Simulation summary

Crystal	Symmetry	System	Method	Remark	Result
H_i defect in amorphous In-Ga-Zn oxide, cation ratio In:Ga:Zn = 1:1:2	-	avg. over sites	HSE06 (relaxed in HSE06)	a learned potential made the glass; not checked against measurements; in r2SCAN it would probably ionise first at some sites	smallest activation energy for an elementary H jump between metal cations, charge state -1 0.80 eV
BaPb	Cmcm, #63	after r2SCAN structural relaxation, unit cell with c < a < b	LAK	-	ρ₀λ product along a (constant mean free path approximation) 54.5 ×10⁻¹⁶ Ω m²; ρλ along the b axis at constant λ 178 ×10⁻¹⁶ Ω m²; resistivity–mean free path product for transport along c, constant-λ approximation 41.5 ×10⁻¹⁶ Ω m²; ρ0λ from the directionally averaged conductivity in the constant-mean-free-path approximation 62.4 ×10⁻¹⁶ Ω m²